Calculated properties

| Formula | Space group | Functional | Theoretical density [g/cm³] | Formation energy ΔE$_{cp}$ relative to the most competing phases [meV/atom] | E$_{coh}$ [eV per atom] |
|---|---|---|---|---|---|
| BaAl2Te4 | P4/nbm | r2SCAN+rVV10 | 4.75 | -69 | 3.88 |